Task: estimate the rVV10 result for YAg2 [I4/mmm].
Answer: density of states N(E) averaged over approximately EF ± 0.2 eV 0.434 states/eV per atom and average vF 5.649 10⁵ m/s

Q: What does DFT (PBEsol) give for Hf4PtPd [P4/mmm] (+1.2% uniaxial strain along [001])?
A: The density of states N(E) averaged over approximately EF ± 0.2 eV is 0.551 states/eV per atom, the strain energy is 0.800 meV per atom and the uniaxial tensile stress (negative in compression) is 1.052 GPa.

Q: What does MS2 give for WC-type HfS (-1.2% biaxial strain in the (11-20) plane)?
A: The density of states N(E) averaged over approximately EF ± 0.2 eV is 0.061 states/eV per atom, the strain energy is 5.073 meV per atom and the half-trace of the in-plane stress tensor (compression negative) is -3.756 GPa.

Task: estimate the DFT (PBEsol) result for Sr2Mg2PdPtSi4 [C222] (+2.25% biaxial strain in the (100) plane).
Answer: density of states N(E) averaged over approximately EF ± 0.2 eV 0.326 states/eV per atom, strain energy 10.25 meV per atom and half-trace of the in-plane stress tensor (compression negative) 3.756 GPa

Q: What does DFT (PBEsol) give for VNb2TaC4 [Pmmm]?
A: The density of states N(E) averaged over approximately EF ± 0.2 eV is 0.410 states/eV per atom, the GH is 218.9 GPa, the E_VRH is 535.1 GPa, the Poisson's ratio (Voigt–Reuss–Hill average) is 0.222, the polycrystalline P-wave velocity is 8.162 km/s and the polycrystalline shear wave velocity is 4.878 km/s.

Task: estimate the WC result for Au3Ag2In [P-6m2] (+2.25% shear strain between [11-20] and [0001]).
Answer: density of states N(E) averaged over approximately EF ± 0.2 eV 0.280 states/eV per atom, strain energy 0.843 meV per atom and shear stress τ 0.685 GPa

Q: What does SOGGA give for hcp Cd [P63/mmc] (at 1.5 GPa)?
A: The density of states N(E) averaged over approximately EF ± 0.2 eV is 0.224 states/eV per atom, the average vF is 13.79 10⁵ m/s, the Drude plasma energy ħω_p averaged over directions is 8.174 eV, the free-carrier plasma energy in the ab plane is 7.719 eV, the c-axis unscreened plasma energy is 9.016 eV and the direction-averaged ρλ is 11.66 10⁻¹⁶ Ω m².

Q: What does SOGGA11 give for WV2TaC4 [R3m]?
A: The density of states N(E) averaged over approximately EF ± 0.2 eV is 0.471 states/eV per atom.

Q: What does r2SCAN+SOC give for MnNi2 [Fd-3m] (remark: not the ground state)?
A: The density of states N(E) averaged over approximately EF ± 0.2 eV is 0.739 states/eV per atom, the maximum site-projected spin moment is 3.956 μB and the maximum absolute site-resolved orbital moment m_orb is 0.044 μB.

Q: What does r2SCAN+D3(BJ) give for Pt3TeSSe4 [P3m1] (+1% biaxial strain in the (0001) plane)?
A: The density of states N(E) averaged over approximately EF ± 0.2 eV is 0.251 states/eV per atom, the strain energy is 2.178 meV per atom and the half-trace of the in-plane stress tensor (compression negative) is 1.603 GPa.

Q: What does BEEF-vdW give for Ti3TaAl4 [C2/m]?
A: The density of states N(E) averaged over approximately EF ± 0.2 eV is 0.742 states/eV per atom.

Task: estimate the DFT (PBEsol) result for ReGe [P213].
Answer: density of states N(E) averaged over approximately EF ± 0.2 eV 0.709 states/eV per atom

Q: What does r2SCAN+SOC give for ZrPd2Au [I4/mmm] (at 5 GPa)?
A: The density of states N(E) averaged over approximately EF ± 0.2 eV is 0.313 states/eV per atom and the average vF is 6.031 10⁵ m/s.

Q: What does r2SCAN+SOC give for AgInS2 [P3m1] (on the lattice of AgInSe2) (remark: doubtful: a control may not isolate what it is meant to, or may not be quite as described)?
A: The density of states N(E) averaged over approximately EF ± 0.2 eV is 0.183 states/eV per atom.

Task: estimate the TM result for VSeCl [C2/m] (on the lattice of VSCl).
Answer: density of states N(E) averaged over approximately EF ± 0.2 eV 0.435 states/eV per atom, spin polarisation in the vicinity of the Fermi level -39.62 % and maximum site-projected spin moment 0.399 μB

Q: What does DFT (PBEsol) give for CuAl3 [C2/m]?
A: The density of states N(E) averaged over approximately EF ± 0.2 eV is 0.349 states/eV per atom, the average vF is 11.00 10⁵ m/s, the Drude plasma energy ħω_p averaged over directions is 9.620 eV and the direction-averaged ρλ is 6.757 10⁻¹⁶ Ω m².

Q: What does optPBE-vdW give for Ta2WMo2C5 [P3m1]?
A: The density of states N(E) averaged over approximately EF ± 0.2 eV is 0.443 states/eV per atom.

Q: What does hybrid DFT (HSE06) give for W [Im-3m] (+0.5% uniaxial strain along [111])?
A: The density of states N(E) averaged over approximately EF ± 0.2 eV is 0.300 states/eV per atom and the average vF is 9.690 10⁵ m/s.

Q: What does HSEsol+SOC give for ZrNbRuC [P63mc]?
A: The density of states N(E) averaged over approximately EF ± 0.2 eV is 0.378 states/eV per atom.

Q: What does DFT (LDA) give for TiIr2Cu [I4/mmm]?
A: The density of states N(E) averaged over approximately EF ± 0.2 eV is 0.813 states/eV per atom and the average vF is 3.906 10⁵ m/s.

Q: What does hybrid DFT (HSE06) give for Pt5Zn [Cmmm]?
A: The density of states N(E) averaged over approximately EF ± 0.2 eV is 0.618 states/eV per atom.

Task: estimate the HISS result for LuGa2Ge2 [I4/mmm] (on the lattice of LaGa2Ge2).
Answer: density of states N(E) averaged over approximately EF ± 0.2 eV 0.313 states/eV per atom

Q: What does rev-vdW-DF2 give for B2 RuAl [Pm-3m]?
A: The density of states N(E) averaged over approximately EF ± 0.2 eV is 0.793 states/eV per atom and the average vF is 5.585 10⁵ m/s.

Q: What does SCAN give for MoN [P-62m]?
A: The density of states N(E) averaged over approximately EF ± 0.2 eV is 0.812 states/eV per atom.